crystal  symmetry  case  method  remark  result
one In atom adsorbed on 2% biaxially tensile-strained free-standing pristine monolayer 1H-WSe₂  -  -  r2SCAN+rVV10  this method missed its lab check  binding energy at the most stable site, relative to the free atom (positive = bound) 1.09 eV; transition-state energy for penetration relative to the free atom 3.36 eV; energy at the most stable site relative to bulk In 1.56 eV; transition-state energy of through-layer migration, bulk indium as reference 6.01 eV
one Se atom on a free-standing graphene sheet with a double-vacancy defect  -  -  HSE06-D3(BJ) on r2SCAN+rVV10 geometries  barely checked against measurements  binding energy at the most stable site (relative to the free atom, positive if bound) 5.16 eV
molybdenum  Im3̄m, No. 229  Al_Mo-B_i pair, 108-atom host supercell  r2SCAN  not checked against measurements; too high if a lone guest has a lower form; the interaction reaches far, so further shells and periodic images may matter  binding energy Eb in the most energetically favorable arrangement identified (positive values indicate attraction) 0.364 eV
aluminum  Fm3̄m, No. 225  Cu on one Al site paired with S displaced from the center of a second, vacant Al site, cell with 108 lattice sites, actual separation 3.86 Å, nominal site separation 3.99 Å, 2 bridging host atoms, S 3-fold coordinated to Al  RPBE on rescaled r2SCAN geometries  the same calculation in r2SCAN missed its lab check on indium's pairs in Cu and Ag; may include binding to the vacancy beside S; may not be converged with the k-mesh  binding energy of the complex (positive if association is favoured) -0.010 eV
one Al atom on free-standing pristine monolayer 1H-MoTe2  -  -  rev-vdW-DF2 on r2SCAN+rVV10 geometries  the same calculation in r2SCAN+rVV10 missed its lab check; at its deepest site the atom has taken the place of one Mo, which it pushed off  binding energy at the most stable site, relative to the free atom (positive = bound) 1.57 eV
tungsten  Im3̄m, No. 229  Al_W-O_i pair, cell with 108 lattice sites, defect–defect distance 4.78 Å, 1 bridging host atom, O 4-fold coordinated to W  r2SCAN  not checked against measurements; the interaction reaches far, so further shells and periodic images may matter  binding energy of the complex (positive if association is favoured) 0.266 eV
ruthenium  P6₃/mmc, No. 194  Mo on one Ru site paired with F displaced from the center of a second, vacant Ru site, cell with 96 lattice sites, actual separation 3.54 Å, nominal site separation 4.27 Å, 3 bridging host atoms, F 3-fold coordinated to Ru  PBEsol on rescaled r2SCAN geometries  the same calculation in r2SCAN missed its lab check on indium's pairs in Cu and Ag; may include binding to the vacancy beside F; the interaction reaches far, so further shells and periodic images may matter  binding energy of the complex (positive if association is favoured) -0.098 eV
Cu  Fm-3m  Ti-F pair (Ti on Cu's site and F on Cu's site), 108-site supercell  PBEsol on rescaled r2SCAN geometries  the same calculation in r2SCAN missed its lab check on indium's pairs in Cu and Ag  binding energy Eb in the most energetically favorable arrangement identified (positive values indicate attraction) 0.767 eV
one Y atom on free-standing monolayer 1H-WS2 with O in place of one S of the upper face  -  -  r2SCAN+rVV10  this method missed its lab check  binding energy at the most stable site, relative to the free atom (positive = bound) 3.21 eV; transition-state energy for penetration relative to the free atom 2.95 eV; energy at the most stable site relative to bulk Y 1.13 eV; transition-state energy of through-layer migration, bulk yttrium as reference 7.28 eV; ΔE at the most stable site, relative to an adatom on the defect-free sheet -1.23 eV; ΔETS for passing through the sheet (ref. adatom on pristine sheet) 4.93 eV
iridium  Fm3̄m, No. 225  O-S pair (both atoms off-center substitutionals on Ir sites), supercell of 108 sites, O and S 2.73 Å apart on sites 2.72 Å apart, no host atom adjacent to both, 3 Ir around O, 3 Ir around S  r2SCAN  this method missed its lab check on indium's pairs in Cu and Ag; may include binding to the vacancies beside the guests  binding energy of the complex (positive if association is favoured) 0.848 eV
single F atom on freestanding 1L h-BN with one V_N defect  -  relaxed defect not equivalent on both faces, the upper face chosen by convention  RPBE-D3(0) on r2SCAN+rVV10 geometries  barely checked against measurements  binding energy at the most stable site (relative to the free atom, positive if bound) 6.36 eV; deepest-site energy referenced to half the gas-phase F₂ energy, negative if favorable -5.39 eV; ΔE vs a pristine-sheet adatom (deepest site) -4.57 eV
Ta single atom on a free-standing 1H-MoTe₂ monolayer with a single O-for-Te substitution in the top Te layer  -  -  rev-vdW-DF2 on r2SCAN+rVV10 geometries  the same calculation in r2SCAN+rVV10 missed its lab check  binding energy at the most stable site, relative to the free atom (positive = bound) 6.64 eV; ΔE at the most stable site, relative to an adatom on the defect-free sheet -4.42 eV
single V atom on freestanding monolayer 1H-WS₂ with one W and three adjacent S atoms removed from the upper face  -  -  RPBE on r2SCAN+rVV10 geometries  the same calculation in r2SCAN+rVV10 missed its lab check  binding energy at the most stable site, relative to the free atom (positive = bound) 6.40 eV; ΔE at the most stable site, relative to an adatom on the defect-free sheet -4.85 eV
one Cd atom on free-standing graphene with a divacancy rebuilt as three pentagons and three heptagons  -  -  rev-vdW-DF2 on r2SCAN+rVV10 geometries  the same calculation in r2SCAN+rVV10 missed its lab check  binding energy at the most stable site, relative to the free atom (positive = bound) 0.14 eV; transition-state energy for penetration relative to the free atom 7.13 eV; ΔE at the most stable site, relative to an adatom on the defect-free sheet 0.00 eV; ΔETS for passing through the sheet (ref. adatom on pristine sheet) 7.27 eV
one F atom on substrate-free graphene with a hexagonal six-vacancy cluster and N_C substitutions at its 6 rim sites  -  -  HSE06-D3(BJ) on r2SCAN+rVV10 geometries  barely checked against measurements  binding energy at the most stable site (relative to the free atom, positive if bound) 1.34 eV; deepest-site energy referenced to half the gas-phase F₂ energy, negative if favorable -0.58 eV; ΔE vs a pristine-sheet adatom (deepest site) -0.10 eV
NiSi  Pnma  As-F pair (As on Si's site and F off-centre on a vacant Si site), MnP type structure, 96-site supercell, 3.22 Å apart, on lattice sites 3.80 Å apart, sharing 2 host neighbours, F beside 3 Ni  RPBE on rescaled r2SCAN geometries  not checked against measurements; may include binding to the vacancy beside F; the interaction reaches far, so further shells and periodic images may matter  binding energy of the complex (positive if association is favoured) 0.139 eV
rhodium  Fm3̄m, No. 225  Ti_Rh-O_i pair, 108-atom host supercell, defects separated by 1.87 Å, no host atom adjacent to both, 3 rhodium atoms next to the oxygen  RPBE on rescaled r2SCAN geometries  not checked against measurements; the interaction reaches far, so further shells and periodic images may matter  binding energy of the complex (positive if association is favoured) 0.797 eV
one Pt adatom on 4% biaxially tensile-strained free-standing monolayer 1H-MoS₂ with two S vacancies, one on each face, as near as they can be  -  -  RPBE on r2SCAN+rVV10 geometries  the same calculation in r2SCAN+rVV10 missed its lab check  binding energy at the most stable site, relative to the free atom (positive = bound) 4.80 eV; ΔE at the most stable site, relative to an adatom on the defect-free sheet -2.37 eV
one Se atom on free-standing monolayer h-BN with a four-atom hole (one N and its three neighbours) whose 6 rim atoms are replaced by O  -  -  HSE06-D3(BJ) on r2SCAN+rVV10 geometries  barely checked against measurements; a site away from the opening is lower  binding energy at the most stable site (relative to the free atom, positive if bound) 0.25 eV; ΔE vs a pristine-sheet adatom (deepest site) 0.23 eV
single Ta atom on free-standing monolayer 1H-MoSe₂ with a V_MoSe3 vacancy complex (one Mo and three neighbouring Se, cut from the upper face)  -  -  r2SCAN+rVV10  this method missed its lab check  binding energy at the most stable site, relative to the free atom (positive = bound) 9.38 eV; transition-state energy for penetration relative to the free atom -8.10 eV; energy at the most stable site relative to bulk Ta -1.07 eV; transition-state energy of through-layer migration, bulk tantalum as reference 0.20 eV; ΔE at the most stable site, relative to an adatom on the defect-free sheet -6.87 eV; ΔETS for passing through the sheet (ref. adatom on pristine sheet) -5.59 eV
RuAl  Pm-3m  Ti-O pair (Ti on Al's site and interstitial O), CsCl type structure, 108-site supercell, 4.52 Å apart, sharing no host neighbours, O beside 2 Al and 1 Ru  r2SCAN  not checked against measurements  binding energy of the complex (positive if association is favoured) 0.010 eV
Cd (single atom) / free-standing pristine 1L 1T-TiS₂  -  -  RPBE on r2SCAN+rVV10 geometries  the same calculation in r2SCAN+rVV10 missed its lab check  binding energy at the most stable site, relative to the free atom (positive = bound) -0.13 eV; transition-state energy for penetration relative to the free atom 3.27 eV
single Ga atom on free-standing monolayer 1H-MoSe₂ with a V_MoSe3 vacancy complex (one Mo and three neighbouring Se, cut from the upper face)  -  -  r2SCAN+rVV10  this method missed its lab check  binding energy at the most stable site, relative to the free atom (positive = bound) 3.29 eV; transition-state energy for penetration relative to the free atom -2.41 eV; energy at the most stable site relative to bulk Ga -0.26 eV; transition-state energy of through-layer migration, bulk gallium as reference 0.62 eV; ΔE at the most stable site, relative to an adatom on the defect-free sheet -2.05 eV; ΔETS for passing through the sheet (ref. adatom on pristine sheet) -1.17 eV
one Nb atom on free-standing monolayer 1H-MoS2 with Nb in place of one Mo  -  -  RPBE on r2SCAN+rVV10 geometries  the same calculation in r2SCAN+rVV10 missed its lab check; a lower state that displaces an atom of the sheet isn't counted  binding energy at the most stable site, relative to the free atom (positive = bound) 3.40 eV; ΔE at the most stable site, relative to an adatom on the defect-free sheet -1.25 eV